Computed values

## Ir [Fm-3m], free-standing 0.77 nm thick (100) film, 4 atomic layers, with 6.7 O atoms/nm² adsorbed in an ordered layer on the top face, 300 K, current along [011]
r2SCAN results
remark: not checked against measurements
width-normalized ballistic conductance: 13.0 G₀/nm
Sharvin conductance per unit area: 1.30 ×10¹⁵ S/m²
ballistic conductance per unit area normalised by its bulk value: 0.650
(σ/τ)/(σ/τ)_bulk at equal constant τ: 0.383
G_bal/G_bal,clean along the same crystal direction: 0.586